DFT results

* trigonal lithium ytterbium copper phosphide (LiYbCu2P2) (P-3m1), (10-10) surface plane, thickness t = 13.6 Å: MS0 DOS within ~0.2 eV of EF 0.093 states/eV per atom
* Ni4Cu (I4/m), (110) surface, 7.8 Å film: HSE12s calculated electronic band gap 0.00 eV